DFT results

Formula & Space group & Method & Result \\
\hline
H1 Si3 & R$\bar{3}$m, rhombohedral & r²SCAN+rVV10 & V$_{zz}$(H) 1.38 ×10²¹ V/m²; asymmetry parameter of the electric field gradient at H 0.00; absolute value of the nuclear quadrupole coupling constant of hydrogen 0.095 MHz; maximum hydrogen nuclear quadrupole resonance (NQR) frequency 0.071 MHz \\
Ag4 In1 La2 Zn3 & P$\bar{4}$m2, tetragonal & r²SCAN & maximum ρλ over the transport axes 17.8 ×10⁻¹⁶ Ω m² \\
BaCdOS & P63mc & r²SCAN & computed E$_{g}$ 2.40 eV \\
NiH$_{2}$P$_{2}$O$_{6}$·6H$_{2}$O & P2$_{1}$/c, monoclinic & HSE06 & computed E$_{g}$ 6.44 eV \\